Calculated properties

gaseous tBu, name: tert-butyl radical; ωB97X-D3(BJ); Hirshfeld partial charge of each CH3 moiety 0.01 e; Hirshfeld charge on the C atom not bonded to H -0.02 e; ρ_spin per CH3 group (Hirshfeld) 0.12; Hirshfeld ρ_spin(C not bonded to H) 0.65
gaseous Hdmae, name: 2-dimethylaminoethanol; ωB97X-D3(BJ); Hirshfeld partial charge of each CH3 moiety 0.07 e; Hirshfeld charge of the nitrogen atom -0.15 e; algebraically smallest Hirshfeld charge of an individual CH2 moiety 0.06 e; most positive stockholder (Hirshfeld) charge on a single CH2 moiety 0.08 e; Hirshfeld fragment charge q(OH) -0.12 e
gaseous triaz⁻, singlet, anion of: the neutral radical of the 1,3-diisopropyltriazenido ligand; ωB97X-D3(BJ); Hirshfeld partial charge of each CH3 moiety -0.06 e; Hirshfeld partial charge of each CH moiety -0.04 e; Hirshfeld q_min(N) -0.29 e; most positive N net atomic charge by Hirshfeld partitioning -0.12 e